First-principles data

PET-OMAD-S (machine-learned potential) gives hexagonal Ti4MgSiC2 (P-6m2) a lowest ω_opt(Γ) (< 0 if imaginary) of 88.74 1/cm.